According to hybrid DFT (HSE06), tetragonal Zr-Hf-Cu compound Zr2HfCu3 [P4/mmm] has a calculated VBM–CBM gap of 0.00 eV.

According to DFT (r2SCAN), trigonal magnesium mercury zinc telluride (MgHg2Zn3Te6) [P3m1] (-1.2% biaxial strain parallel to (10-10)) has a calculated direct band gap of 0.733 eV.